- orthorhombic HfCoNa2F8 [Cmmm, no. 65]: r2SCAN+U ΔE_f -3.28 eV per atom
- trigonal NiCo2La6 [P-31m, no. 162]: r2SCAN+rVV10 (remark: metallic, and in good metals electrons carry most of the heat) K/μ 2.91, longitudinal sound velocity v_L 2.26 km s⁻¹, speed of sound (transverse waves) 1.10 km s⁻¹, average sound speed v_avg 1.23 km s⁻¹, Debye characteristic temperature 117 K, minimum lattice thermal conductivity 0.25 W/mK
- monoclinic UCeRb2S4 [P2/m, no. 10]: hybrid DFT (HSE06) calculated smallest direct band-gap energy E_g,dir 0.81 eV
- tetragonal AgPrSb2 [P4/nmm, no. 129]: r2SCAN+rVV10 ΔE_f -0.80 eV per atom
- rhombohedral AlGa2Pd4Sc [R-3m, no. 166]: DFT (r2SCAN) principal component of the electric field gradient at the scandium site -0.53 ×10²¹ V/m², electric field gradient asymmetry η at the scandium nucleus 0.00, Sc NQCC (absolute value) 2.80 MHz, frequency of the uppermost Sc NQR line 0.600 MHz, principal component of the electric field gradient at the gallium site 2.06 ×10²¹ V/m², electric field gradient asymmetry η at the gallium nucleus 0.00
- tetragonal Cu2Bi2O2TeSe [P4mm, no. 99]: r2SCAN+SOC E_g (r2SCAN+SOC) 0.00 eV
- tetragonal CuCs2F4 [I4/mmm, no. 139]: hybrid DFT (HSE06) calculated smallest direct band-gap energy E_g,dir 5.97 eV
- ThOs2Si2 [I4/mmm]: hybrid DFT (HSE06) calculated VBM–CBM gap 0.00 eV
- monoclinic Pt3Cu2O8 [C2/m, no. 12]: r2SCAN+U volume 11.4 Å^3/atom
- tetragonal PaAg4F10 [I4/m, no. 87]: DFT (r2SCAN) ⟨q_Bader⟩(Ag) 0.96 e, ⟨q_Bader⟩(Pa) 3.28 e, ⟨q_Bader⟩(F) -0.71 e
- CaZrTaIr2 [I-4m2]: DFT (r2SCAN) Ca 3d contribution to N(E_F) in states per eV per Ca atom 0.30, Zr 4d contribution to N(E_F) in states per eV per Zr atom 0.62, Ta 5d contribution to N(E_F) in states per eV per Ta atom 0.87, Ir 5d contribution to N(E_F) in states per eV per Ir atom 0.20
- cubic AlPdSi [F-43m, no. 216]: DFT (r2SCAN) occupation n_4d per Pd atom 9.3, occupied Pd 4d band center relative to the Fermi level -4.67 eV, occupation n_3p per Al atom 2.0, occupied Al 3p band center relative to the Fermi level -4.21 eV, occupation n_3p per Si atom 2.8, occupied Si 3p band center relative to the Fermi level -3.63 eV